With DFT (r2SCAN), we obtain for tetragonal LaHg$_{3}$Al in I4mm (-0.5% biaxial strain in the (001) plane) a lattice constant a of 4.609 Å, a lattice constant c of 11.31 Å, a density of 10.61 g/cm³, a mean distance to the nearest neighbour of 2.773 Å, a shortest distance from La to its first shell of neighbours of 3.465 Å and a longest distance from La to its first shell of neighbours of 3.747 Å.

With DFT (r2SCAN), we obtain for NiCuAl2 in P-6m2 a lattice constant a of 2.738 Å, a lattice constant c of 7.838 Å, a density of 5.748 g/cm³ and a mean distance to the nearest neighbour of 2.484 Å.